trigonal ordered Cd$_{0.5}$Zn$_{0.5}$S (P3m1, no. 156)
functional: PW91
calculated band gap: 1.41 eV

Al2PAs (Cm), +1% uniaxial strain along [100]
functional: PBE0
remark: doubtful: it includes the strain energy of another functional's geometry
energy relative to the unstrained cell: 0.734 meV/atom